DFT results

AlNi (Pm-3m, #221), [001](110) slip by r2SCAN (remark: not checked against measurements) → γ_usf with in-plane atomic positions held fixed and relaxation along the plane normal 1449 mJ/m², position of the unstable stacking fault as a fraction of the slip vector (normal relaxation only) 0.5, ideal shear strength (atoms relaxed only normal to the slip plane) 16.67 GPa
AlSb (F-43m), slip by 1/6[11-2] on (111), in the glide set, under 2% tensile biaxial strain in the plane by HSE06 on r²SCAN geometries (remark: not checked against measurements) → γ_usf with in-plane atomic positions held fixed and relaxation along the plane normal 1059 mJ/m², γ-surface energy at the full slip vector, atoms relaxed only perpendicular to the slip plane 36.4 mJ/m²
TiAl (P4/mmm), slip by 1/2[10-1] on (111) by r2SCAN (remark: not checked against measurements; a lower, probably false magnetic state was set aside) → unstable stacking energy, atoms relaxed laterally as well as along the fault normal 829 mJ/m², position of the unstable stacking fault as a fraction of the slip vector (normal and lateral relaxation) 0.9
TaC (Fm-3m, #225), 1/2[1-10](110) slip, 2% biaxial tensile strain in the plane by RPBE on r²SCAN geometries (remark: not checked against measurements) → γ_usf with in-plane atomic positions held fixed and relaxation along the plane normal 1371 mJ/m²
ZnTe (F-43m, #216), 1/6[11-2](111) slip, glide set, free-hole concentration of 10×10²⁰ cm⁻³ by r2SCAN (remark: not checked against measurements) → γ_usf with in-plane atomic positions held fixed and relaxation along the plane normal 511 mJ/m², position of the unstable stacking fault as a fraction of the slip vector (normal relaxation only) 0.5, ideal shear strength (atoms relaxed only normal to the slip plane) 7.25 GPa, γ-surface energy at the full slip vector, atoms relaxed only perpendicular to the slip plane 21.9 mJ/m²
NbAs (I41md, #109), [1-10](112) slip, interlayer distance across the slip plane: 1.89 Å by RPBE on r²SCAN geometries (remark: not checked against measurements) → γ_usf with in-plane atomic positions held fixed and relaxation along the plane normal 2169 mJ/m²
GaN (P63mc), slip by 1/3[1-100] on (0001), in the glide set, with 2×10²⁰ free electrons per cm³ by r2SCAN (remark: not checked against measurements) → γ_usf with in-plane atomic positions held fixed and relaxation along the plane normal 1905 mJ/m², position of the unstable stacking fault as a fraction of the slip vector (normal relaxation only) 0.5, ideal shear strength (atoms relaxed only normal to the slip plane) 33.24 GPa, γ-surface energy at the full slip vector, atoms relaxed only perpendicular to the slip plane 49.2 mJ/m²
GaP (P63mc, #186), 1/3[2-1-10](0001) slip, shuffle-set slip by PBEsol on r²SCAN geometries (remark: not checked against measurements) → unstable stacking energy, atoms relaxed laterally as well as along the fault normal 1306 mJ/m²